Task: estimate the r2SCAN meta-GGA result for metascolecite (CaAl2Si3O10·2H2O).
Answer: band gap pressure coefficient 98.4 meV/GPa, computed band gap volume deformation potential -5.29 eV, computed direct-gap volume deformation potential a_V -5.30 eV and incompressibility K 53.7 GPa

Task: estimate the r2SCAN meta-GGA result for PdSnS (Pca21).
Answer: band gap pressure coefficient 20.2 meV/GPa, computed band gap volume deformation potential -2.11 eV, computed direct-gap volume deformation potential a_V 0.24 eV and incompressibility K 104 GPa

Task: estimate the r2SCAN+rVV10 result for C13H14BN3O (P1).
Answer: band gap pressure coefficient -129 meV/GPa, computed band gap volume deformation potential 1.38 eV, computed direct-gap volume deformation potential a_V 1.01 eV and incompressibility K 10.7 GPa

Task: estimate the r2SCAN meta-GGA result for Sr11Ru10O33 (P-1).
Answer: band gap pressure coefficient -2.2 meV/GPa, computed band gap volume deformation potential 0.35 eV, d ln μ/d ln V of the magnetic moment μ 0.34 and incompressibility K 161 GPa

Q: What does r2SCAN+rVV10 give for GaAl2SnSe6 (C2/c)?
A: The band gap pressure coefficient is -108 meV/GPa, the computed band gap volume deformation potential is 1.74 eV, the computed direct-gap volume deformation potential a_V is 1.27 eV, the d ln μ/d ln V of the magnetic moment μ is 0.79 and the incompressibility K is 16.2 GPa.

Task: estimate the r2SCAN+rVV10 result for Ag2MgSiSe4 (I-42m).
Answer: band gap pressure coefficient 54.8 meV/GPa, computed band gap volume deformation potential -3.12 eV, computed direct-gap volume deformation potential a_V -2.62 eV and incompressibility K 56.9 GPa

Q: What does r2SCAN+U give for Fe5Ge3O12 (Fdd2)?
A: The band gap pressure coefficient is -12.9 meV/GPa, the computed band gap volume deformation potential is 2.07 eV, the computed direct-gap volume deformation potential a_V is 2.01 eV, the d ln μ/d ln V of the magnetic moment μ is 0.05 and the incompressibility K is 160 GPa.

Task: estimate the r2SCAN meta-GGA result for Be2SeS (P-4m2).
Answer: band gap pressure coefficient -27.8 meV/GPa, computed band gap volume deformation potential 2.45 eV, computed direct-gap volume deformation potential a_V 2.11 eV and incompressibility K 88.0 GPa

Q: What does r2SCAN meta-GGA give for BaPt(BO3)2 (R-3)?
A: The band gap pressure coefficient is 16.4 meV/GPa, the computed band gap volume deformation potential is -1.90 eV, the computed direct-gap volume deformation potential a_V is -2.33 eV and the incompressibility K is 115 GPa.